1. bixbyite lanthanum(III) oxide, bromine dopant on an oxygen site: HSE06 (remark: this charge state isn't settled) distance from the Br atom to its nearest neighbour, La (charge +1) 2.77 Å, displacement of the Br atom from the lattice site (charge +1) 0.62 Å, distance from the Br atom to its nearest neighbour, La (charge 0) 2.78 Å, displacement of the Br atom from the lattice site (charge 0) 0.61 Å
2. CuAu-I ordered In₀.₅Ga₀.₅As (#115), defect pair of a silicon dopant on an indium site and a beryllium dopant on a gallium site, In and Ga in alternate (001) planes (the real alloy is mostly random), charge 0, atom: As with 1 Si at 2.40 Å, 1 Be at 2.41 Å, 1 Ga at 2.53 Å and 1 In at 2.65 Å, 2.4 Å from the defect: PBEsol ΔSCF on r2SCAN geometries (remark: such values missed their lab check; one k-point can split like atoms by about 0.3 eV) core-level As 3d binding-energy shift (relative to the perfect crystal) 0.20 eV
3. free-standing (101)-oriented anatase TiO₂ film (I41/amd, 6 cation layers thick), p(2×1), clean surfaces, 2 Al on Ti sites plus 1 O vacancy per 39 Å², dopants one cation layer below the surface: r2SCAN+rVV10 (remark: not checked against measurements) mean effective coordination number of Al 4.9, mean bond length of Al 1.818 Å, mean Bader charge of Al 2.50 e, shortest distance from Al to Al 3.37 Å, shortest distance from Al to O vacancy 2.11 Å, mean change in the bond vectors far from the dopants 0.02 Å
4. wurtzite gallium(III) nitride, defect pair of a lithium dopant on a gallium site and an iron dopant on a gallium site, charge +1, spin 3, about Cs symmetry, nucleus: Fe with 4 N at 1.84 to 1.95 Å, part of the defect and with the most spin: HSE06 (remark: transition-metal guests' couplings missed their lab check; may be spin-contaminated; the orbital term is left out, and may be large) isotropic ⁵⁷Fe hyperfine coupling a -10.0 MHz, axial ⁵⁷Fe hyperfine coupling b (A∥ = a + 2b) -1.22 MHz
5. amorphous InGaZnO4 with 6.9 OH per nm², band of the bend of OH bonded to Ga (mixed with the bend of OH bonded to two Zn; one mode per cell) at the reacting site before the step O-SiH3* + H2O → O-SiH2(OH)* + H2 (earlier: SiH3(NiPr2) binds at O-H and loses NiPr2 as HNiPr2), 1.2 nm² cell: PBEsol (remark: not checked against measurements; one small patch, and a learned potential made the glass) infrared intensity (per cell, field normal to the surface) 8.7 km/mol
6. reaction HCOOH* → HCO* + OH* on Ru(10-15) precovered with 2.4 Me-amd per nm², 1.69 nm² cell, Me-amd: N,N'-dimethylacetamidinate: optB88-vdW//rev-vdW-DF2 (remark: the same calculation in rev-vdW-DF2 missed its lab check on clean surfaces' barriers) activation barrier from the adsorbed reactant 0.18 eV
7. intermediate complex in the ligand exchange Co(CH₂CHCH₂)(CO)₃ + TiCl₄ → CoCl(CO)₃ + Ti(CH₂CHCH₂)Cl₃ in the gas phase, in the singlet state, with the new bonds and those yet to be cleaved: ωB97X-V Co-Ti distance (additional bond between the two reactants) 2.92 Å, Co-Ti Mayer bond order (additional bond between the two reactants) 0.30, total Hirshfeld charge on the first reactant's atoms 0.18 e
8. pristine cobalt (0001) substrate, Cl atom (bonded to W, and to 2 Co of the surface; one of 3 alike) of intact adsorbed WCl5, at a coverage of 1.19/nm²: r2SCAN ΔSCF on r2SCAN+rVV10 geometries (remark: not checked against measurements) core-level Cl 2p3/2 binding-energy shift (relative to Cl bonded to H in gaseous HCl, after adding the adsorbate-free surface's work function) -3.33 eV, initial-state part of the Cl 2p3/2 shift (relative to Cl bonded to H in gaseous HCl, after adding the adsorbate-free surface's work function) 1.04 eV, final-state (screening) part of the Cl 2p3/2 shift (relative to Cl bonded to H in gaseous HCl, after adding the adsorbate-free surface's work function) -4.37 eV
9. wurtzite AlN (P63mc), interstitial As, neutral, 1 unpaired electron, averaged over directions: HSE06 (partly with r2SCAN force constants) + T-matrix and Boltzmann transport (remark: the same calculation in r2SCAN missed its lab check; leaves out scattering by the defect's spin or reorientation) lattice thermal conductivity at 300 K (1e17 defects/cm³) 337 W/(m K), lattice thermal conductivity at 300 K (1e18 defects/cm³) 318 W/(m K), lattice thermal conductivity at 300 K (1e19 defects/cm³) 236 W/(m K), lattice thermal conductivity at 300 K (1e20 defects/cm³) 100 W/(m K)
10. the reaction 5/3 Al(CH3CH(CH2)CH3)3(g) + Co(tmeda)Cl2(g) → CoAl(s) + 2/3 AlCl3(g) + tmeda(g) + 5 CH3C(CH2)CH3(g) + 5/2 H2(g), tmeda: tetramethylethylenediamine: ωB97M-V with measured sublimation enthalpies and rev-vdW-DF2's formation energy of the solid (remark: this method missed its lab check) reaction enthalpy at 298 K 1.50 eV
11. Ir(EtCp)(COD)/O₂/H₂ thermal ALD process for Ir on Ir(100), doses: 10 Pa for 2 s then 100 Pa for 10 s then 100 Pa for 10 s, with 5 s purges, cod: 1,5-cyclooctadiene: a mean-field microkinetic model on optB88-vdW//rev-vdW-DF2 (worse than guessing on published processes) (remark: this model missed its lab check; the model has no sink for the precursor's carbon, so any that stays limits growth; no growth of Ir; that may be false, as this functional puts deposition too far uphill) net Ir growth per cycle (200 °C) 0.047 atoms/nm²
12. second transition state in the aqueous cleavage of the Si-Si bond of Si(OH)-Si at a corner of a ten-atom cage cut from silicon and capped with H, as on a (111) face (a cluster model of silicon) by HF with H3O⁺, 3 further explicit waters, etchant at 1 mol/L, its parts already together, associative path; at this point: Si-Si breaks and 3 H transfers: ωB97M-V/SMD//B3LYP-D4 intrinsic atomic orbital charge on the central Si 1.13 e, intrinsic atomic orbital charge on the leaving Si -0.27 e
13. polar orthorhombic (Pca21) ZrO₂ with Ge on 6.25% of the cation sites and Sn on 6.25% of the cation sites, zero stress, single Zr₂₈Ge₂Sn₂O₆₄ SQS, homogeneous polarization switching via Pbcm, O ions crossing the cation planes: r²SCAN (remark: the same calculation in r2SCAN+rVV10 missed its lab check; real films switch at far lower fields) intrinsic coercive field from the path's steepest slope (forward) 16.7 MV/cm, intrinsic coercive field from the path's steepest slope (backward) 17.3 MV/cm
14. GaN (P63mc) with Sn on 6.25% of the N sites (2.7×10²¹ cm⁻³), periodic array of neutral dopants, at the undoped r2SCAN lattice, no spin-orbit coupling: TASK on r2SCAN geometries (remark: not checked against measurements) shift on doping of the lowest level into which the conduction band edge splits (majority spin) -0.165 eV, spectral weight of the lowest level into which the conduction band edge splits (majority spin) 73 %, shift on doping of the second-lowest level into which the conduction band edge splits (majority spin) 1.613 eV, spectral weight of the second-lowest level into which the conduction band edge splits (majority spin) 8 %
15. 4H-carborundum (#186), defect pair of a vacancy on the carbon sublattice and a fluorine dopant on a carbon site, C(k) and C(k) sites, total magnetization 1 μ_B (q = 0) and 0 μ_B (q = -1): HISS (remark: such values missed their lab check) vertical emission energy if radiative (electron capture at charge 0) 0.36 eV, vertical photoionization energy (electron release from charge -1) 1.85 eV, vertical emission energy if radiative (hole capture at charge -1) 1.83 eV, vertical photoionization energy (hole release from charge 0) 3.32 eV
16. antipolar orthorhombic (Pbca) Hf₀.₅Zr₀.₅O₂ co-doped with 6.25 cat.% Y and 6.25 cat.% Ta, coherent with the (001) plane of the polar phase at +2% biaxial strain, in its own most stable orientation, one SQS supercell (Hf₁₄Zr₁₄Y₂Ta₂O₆₄): r2SCAN+rVV10 volume per cation site 34.12 Å³, mean in-plane stress (positive if tensile) 7.6 GPa
17. m-hafnium dioxide, defect pair of a silicon dopant on a hafnium site and a lutetium dopant on a hafnium site, in the q = -1 charge state: r²SCAN Bader charge of O (one atom 4.3 Å from the defect's centre) -1.30 e, Bader charge of Hf (one atom 4.3 Å from the defect's centre) 2.66 e, Bader charge of Hf (one atom 4.5 Å from the defect's centre) 2.65 e, Bader charge of Hf (one atom 4.9 Å from the defect's centre) 2.66 e
18. MFM capacitor at 0 V (ferroelectric: tetragonal P4mm PbZr₀.₅Ti₀.₅O₃ (001), both electrodes: Ag (001)), 16 cation planes thick, ending in (Zr,Ti)O2 below and PbO above, ordered alloy, fcc Ag strained to fit the film, single domain, polarized toward the top interface: LDA on r2SCAN+rVV10 geometries (remark: the same calculation in HSE06 missed its lab check; sensitive to the k-mesh) electron barrier (interface that the polarization points away from) 1.70 eV, electron barrier (interface that the polarization points toward) 1.02 eV, hole barrier (interface that the polarization points away from) 0.65 eV, hole barrier (interface that the polarization points toward) 1.33 eV
19. a-In–Ga–Zn–O with cation ratio In:Ga:Zn = 1:3:6, Ga atom (bonded to 4 O; to 5 O without the defect; 2.17 Å from the defect) at an O vacancy (charge +2; the missing O was bonded to 1 In, 1 Ga and 2 Zn; nearest metals Ga at 2.2 Å, Zn at 2.2 Å, Zn at 2.3 Å, In at 2.5 Å and Zn at 2.9 Å): LAK on r2SCAN geometries (remark: such values missed their lab check; a learned potential made the glass) quadrupole coupling C_Q of ⁷¹Ga 20.9 MHz
20. HfF4(100), ligand transfer F* + HBr → Br* + HF, which hands Br to a top Hf atom (originally bonded to 6 F), 1.52 nm² cell: transition-state theory on HSE06-D3(BJ)//r2SCAN+rVV10 (remark: r2SCAN+rVV10 missed its lab check on barriers; a lower path may exist; the products lie above the transition state) log10 of the rate of crossing the barrier in s⁻¹ (from the gas at 1 Torr, per free site, 150 °C) 2.1, log10 of the rate of crossing the barrier in s⁻¹ (from the gas at 1 Torr, per free site, 250 °C) 2.1, log10 of the rate of crossing the barrier in s⁻¹ (from the gas at 1 Torr, per free site, 350 °C) 2.1, log10 of the rate constant of crossing the barrier in s⁻¹ (from the adsorbed state, 150 °C) 6.2, log10 of the rate constant of crossing the barrier in s⁻¹ (from the adsorbed state, 250 °C) 7.4, log10 of the rate constant of crossing the barrier in s⁻¹ (from the adsorbed state, 350 °C) 8.3
21. interstitial O near the a-SiO₂/a-InGaZnO₄ interface, z = 3.7 Å into a-InGaZnO₄ (z = 0 at interface 1), nearest bonded atoms 1 O at q = +2, 2 Ga and 1 In at q = -2: r²SCAN (remark: one site in one model; one charge is only metastable; the glass itself may hold the carrier; includes a wider rearrangement of the stack; the defect moves or rebonds away from this site; not converged with the cell's size; its depth differs with its charge; the same calculation in HSE06 missed its lab check) transition level above valence band of amorphous InGaZnO4 (+2/0) -0.10 eV
22. (Al, Mo)-codoped t-HfO₂ (P42/nmc) with dopants on 6.25% and 3.12% of cation sites, respectively, 0 GPa, Hf₂₉Al₂MoO₆₄ quasirandom supercell, single configuration: HSE06 (remark: not checked against measurements; the tetragonal cell is distorted, and is tetragonal only on average) computed band gap (counting any defect levels) 3.83 eV
23. elementary step C5H6* → C5H5* + H* on the Al/Ru-terminated (110) surface of RuAl: harmonic transition-state theory on rev-vdW-DF2 (remark: this method missed its lab check on barriers) log10 of the forward rate constant in s⁻¹ (200 °C) 8.9, log10 of the forward rate constant in s⁻¹ (300 °C) 9.6, log10 of the forward rate constant in s⁻¹ (400 °C) 10.1, log10 of the backward rate constant in s⁻¹ (300 °C, per site at unit coverages) 5.3, log10 of the reaction probability per collision from the gas (300 °C) 0.0
24. reaction Co(Me-amd)2* + H* → Co(Me-amd)* + HMe-amd* on Co/Si-terminated CoSi2(110), HMe-amd: N,N'-dimethylacetamidine, Me-amd: N,N'-dimethylacetamidinate: harmonic transition-state theory on r2SCAN+rVV10//rev-vdW-DF2 (remark: the same calculation in rev-vdW-DF2 missed its lab check on barriers; the saddle is only one stage's, and another may be higher; DFT didn't follow the whole path) log10 of the forward rate constant in s⁻¹ (200 °C, per site at unit coverages) 0.0, log10 of the forward rate constant in s⁻¹ (300 °C, per site at unit coverages) 2.3, log10 of the forward rate constant in s⁻¹ (400 °C, per site at unit coverages) 4.0, log10 of the backward rate constant in s⁻¹ (300 °C, per site at unit coverages) -16.1